Formula, Method, Remark, Reaction energy with each species adsorbed separately [eV]
decomposition of surface-bound HCOOH to surface-bound CHOH and oxygen adatom on Ir(100), RPBE//rev-vdW-DF2, not checked against measurements, 0.09